Task: estimate the RPBE on r2SCAN+rVV10 geometries result for one Nb atom on free-standing pristine monolayer 1T-PtS2 (remark: not checked against measurements; a trap on the path costs more to leave).
Answer: energy barrier for passing through the monolayer from the landing site 1.83 eV

Q: What does RPBE on r2SCAN+rVV10 geometries give for single Hf atom on free-standing ML 1H-WSe₂ with a pair of nearest-neighbour vacant Se columns (remark: not checked against measurements; leaving the opening costs more)?
A: The energy barrier for passing through the monolayer from the landing site is 1.79 eV.

Task: estimate the HSE06-D3(BJ) on r2SCAN+rVV10 geometries result for one Se atom on free-standing graphene with a trivacancy (remark: r2SCAN+rVV10 missed the one such barrier measured; bonds of the sheet break open; only between two bound sites, not for getting free; assumes that the spin changes freely; partly strain, at r2SCAN+rVV10's lattice constant).
Answer: energy barrier for passing through the sheet from the landing site 1.01 eV

Task: estimate the rev-vdW-DF2 on r2SCAN+rVV10 geometries result for Cs adatom on free-standing 1L 1H-MoSe₂ with a V_Mo + 3V_Se defect complex of adjacent sites, cut from the upper face (remark: not checked against measurements).
Answer: ΔE‡ for downward passage through the sheet, relative to the landing site on the upper face 4.01 eV and out-of-plane diffusion barrier across the sheet from the bottom side, from the landing site 3.93 eV

Q: What does RPBE on r2SCAN+rVV10 geometries give for one scandium atom on free-standing monolayer 1H-MoTe₂ with oxygen in place of one tellurium of the upper face (remark: not checked against measurements; a trap on the path costs more to leave; from below, a trap on the path costs more to leave; the highest hop lies on one face, not in the crossing)?
A: The ΔE‡ for downward passage through the sheet, relative to the landing site on the upper face is 1.66 eV and the out-of-plane diffusion barrier across the sheet from the bottom side, from the landing site is 0.22 eV.

Task: estimate the r2SCAN+rVV10 result for one O atom on free-standing graphene with a trivacancy (remark: r2SCAN+rVV10 missed the one such barrier measured; an electronic state is unsure; the atom falls into the opening, which then holds it; a hop in from further out wasn't calculated; leaving the opening costs more).
Answer: energy barrier for passing through the sheet from the landing site 0.00 eV

Q: What does rev-vdW-DF2 on r2SCAN+rVV10 geometries give for one Mg adatom on free-standing monolayer 1T-PtSe₂ with one Pt vacancy (remark: not checked against measurements; may not be converged; a trap on the path costs more to leave; from below, a trap on the path costs more to leave; leaving the opening costs more; this method shows no barrier at that structure)?
A: The ΔE‡ for downward passage through the sheet, relative to the landing site on the upper face is -0.13 eV.

Q: What does RPBE on rev-vdW-DF2 geometries give for isolated Cs atom on substrate-free 1H-NbS₂ single layer with a through-thickness S divacancy, one S atom missing from each face at the same lateral site (remark: not checked against measurements)?
A: The energy barrier for passing through the monolayer from the landing site is 5.05 eV.

Task: estimate the RPBE on r2SCAN+rVV10 geometries result for Ir adatom on free-standing 1H-WS₂ monolayer with a W monovacancy (remark: not checked against measurements; leaving the opening costs more).
Answer: energy barrier for passing through the monolayer from the landing site 0.13 eV

Task: estimate the r2SCAN+rVV10 result for one C atom on free-standing graphene with a single C vacancy whose 3 rim atoms are replaced by N (remark: r2SCAN+rVV10 missed the one such barrier measured; the atom falls into the opening, which then holds it; leaving the opening costs more; changing places with one of the sheet's atoms may be far easier).
Answer: energy barrier for passing through the sheet from the landing site 0.00 eV

Task: estimate the RPBE on r2SCAN+rVV10 geometries result for one Sr atom on free-standing monolayer 1H-MoS2 with O in place of both S atoms of one column (remark: not checked against measurements; may not be converged; assumes that the spin changes freely).
Answer: energy barrier for passing through the monolayer from the landing site 7.32 eV

Task: estimate the rev-vdW-DF2 on r2SCAN+rVV10 geometries result for a single F atom on free-standing graphene with a divacancy whose 4 edge carbons are substituted by O (remark: r2SCAN+rVV10 missed the one such barrier measured; the atom probably desorbs more easily than it passes; partly strain, at r2SCAN+rVV10's lattice constant).
Answer: energy barrier for passing through the sheet from the landing site 4.27 eV

Task: estimate the RPBE on rev-vdW-DF2 geometries result for one zirconium atom on free-standing monolayer 1H-TaS₂ with oxygen in place of one sulfur of the upper face (remark: not checked against measurements).
Answer: ΔE‡ for downward passage through the sheet, relative to the landing site on the upper face 3.09 eV and out-of-plane diffusion barrier across the sheet from the bottom side, from the landing site 2.70 eV

Q: What does RPBE-D3(0) on r2SCAN+rVV10 geometries give for the system of one Br atom and a single unsupported 1H-WS₂ sheet without defects (remark: r2SCAN+rVV10 missed the one such barrier measured; bonds of the sheet break open; new bonds form within the sheet; the atom probably desorbs more easily than it passes; partly strain, at r2SCAN+rVV10's lattice constant)?
A: The energy barrier for passing through the sheet from the landing site is 9.96 eV.